r2SCAN gives In2AlAs2Sb [P3m1] (at 3 GPa) a change in volume of -4.788 %.